DFT results

## aminated monoclinic HfO₂(001) (bridging NH₂: 3.8 nm⁻², bridging OH: 3.8 nm⁻²), surface Hf atom (bonded to 6 O; 1.7 Å below the adsorbate-free surface's top heavy atom) beside adsorbed atomic O, adsorbate coverage of 0.95 per nm²
PBEsol ΔSCF on r2SCAN+rVV10 geometries results
remark: its lab check passed, but had no case like this; the surface is metastable, as it has a lower form; at best metastable, as a reacted form is lower; a bond of the surface opens; less sure for a transition metal in a compound
ΔBE(Hf 4f7/2) vs. the substrate peak: 0.09 eV